Formula & Symmetry & Case & Functional & Remark & Result \\
\hline
Cs2NaYbCl6 & Fm-3m & - & PBEsol & doubtful & directionally averaged hole effective mass (harmonic mean) 1.708 m₀ \\
AlTa2W8 & C2/m & - & PBEsol & - & Debye temperature ΘD from the average sound velocity 333.3 K \\
C4H12Br2CuN20 & P4nc & on the lattice of C4H12Cl2CuN20 & r2SCAN+D3(BJ)-ATM & - & magnetization M 0.03 Bohr magnetons per atom \\
Gd3Co2Zn & P4/mmm & - & r2SCAN & - & formation energy from the elements -0.07 eV per atom \\
Ti7Ni & I4/mmm & - & MACE-MPA-0 (machine-learned potential) & without LO-TO splitting & highest phonon wavenumber at q = 0 (without LO–TO splitting) 229 1/cm \\
Fe6InSb & P4/mmm & - & r2SCAN & - & magnetization M 2.01 Bohr magnetons per atom \\
NbNi3 & P63/mmc & - & WC & - & theoretical Eg 0.00 eV \\
NbBSe & R-3m & - & r2SCAN+rVV10 & - & formation energy from the elements -0.93 eV per atom \\
Heusler ZrCo2Al & - & - & r2SCAN & - & Debye temperature ΘD from the average sound velocity 498.7 K \\
In2Ga3P4As & R3m & - & PBEsol & - & volume per atom 22.7 Å³/atom \\
Ta4GaB & P4/mcc & - & r2SCAN & - & a-axis length 6.042 Å; cell length c 4.996 Å; volumetric mass density 14.64 g/cm³; mean nearest-neighbor separation 2.447 Å \\
Ca2ZrO2Se2 & I4/mmm & - & PBEsol & - & Debye temperature ΘD from the average sound velocity 430.1 K \\
GaGdO3 & Cmcm & - & SevenNet-0 (machine-learned potential) & - & shear modulus (VRH average) 77.59 GPa; Young's modulus (Voigt–Reuss–Hill average) 202.0 GPa; Hill-averaged Poisson ratio 0.302; polycrystalline longitudinal sound velocity 5.850 km/s; aggregate shear-wave velocity VS 3.117 km/s; Debye temperature ΘD from the average sound velocity 460.2 K \\
CdMnSSe & Pmm2 & spins alternating (010) planes & PBEsol+U+SOC & doubtful: it includes the strain energy of another functional's geometry & ΔE vs. FM start 11.13 meV per Mn atom \\
Mn2FeCoC4 & I-4 & -2.4% uniaxial strain along [001] & PBEsol & - & electronic DOS in a window of about ±0.2 eV centered on the Fermi energy 0.446 states/eV per atom; spin polarization near the Fermi level -87.65 %; largest atomic spin magnetic moment 0.638 Bohr magnetons; E_strain 2.999 meV/atom; uniaxial stress (tension positive) -3.946 GPa \\
ZrHf2SiC4 & R3m & - & PBEsol & - & electronic DOS in a window of about ±0.2 eV centered on the Fermi energy 0.165 states/eV per atom \\
MgCdY6Si4 & P4/mmm & - & HSE06 & - & formation energy from the elements -0.44 eV per atom \\
VMo3B4 & Cmc21 & Cmc21 order with 50% unlike pairs & r2SCAN+SOC & doubtful: it includes the strain energy of another functional's geometry & energy relative to the Pm ordering 3.992 meV/atom \\
LiAl2B6 & P6/mmm & - & HSE06 & - & theoretical Eg 0.00 eV \\
LaAlF6 & Fm-3m & +1% uniaxial strain along [110] & AM05 & - & theoretical lowest direct band-gap energy E_dir 6.571 eV \\
BaSr2CaSb2O & I4mm & - & MACE-MPA-0 (machine-learned potential) & without LO-TO splitting & highest phonon wavenumber at q = 0 (without LO–TO splitting) 255 1/cm \\
C6H6INO & P21 & at 1.5 GPa & GAM & - & directionally averaged hole effective mass (harmonic mean) 1.462 m₀ \\
HfZrCo4 & F-43m & - & HSE06 & - & electronic DOS in a window of about ±0.2 eV centered on the Fermi energy 0.736 states/eV per atom \\
Zn4InPbSi2As8 & Amm2 & +2% uniaxial strain along [010] & GAM & - & electronic DOS in a window of about ±0.4 eV centered on the Fermi energy 0.378 states/eV per atom; E_strain 1.591 meV/atom; uniaxial stress (tension positive) 1.194 GPa \\